Simulation summary

Formula	Case	Method	Remark	Quadrupole interaction constant C_Q of the ⁷¹Ga nucleus [MHz]
amorphous InGaZnO4	Ga atom (bonded to 4 O; 3.00 Å from the defect) at interstitial H (charge +1; as a hydroxyl; nearest metals Ga at 2.4 Å, Zn at 2.5 Å, Zn at 2.7 Å, Zn at 2.8 Å and Ga at 3.0 Å)	HSE06 on r2SCAN geometries	such values missed their lab check; a learned potential made the glass	23.3